Simulation summary

ordered Sr2Si0.5Ge0.5O4 (Cmmm) by rSCAN -> Sr2SiO4–Sr2GeO4 mixing energy (I4/mmm endmembers as reference) -1.589 meV per atom